First-principles data

tetragonal ZnGa₂GeAs₄ in I-4
functional: r2SCAN+rVV10
net moment: 0.00 μB/atom

MnSiTe3 in Cc
functional: r²SCAN
net moment: 0.00 μB/atom

WMo2Te6 in Cmcm
functional: r2SCAN+rVV10
net moment: 0.00 μB/atom

orthorhombic CuO₂ in Pbca
functional: r2SCAN+U+rVV10
net moment: 0.00 μB/atom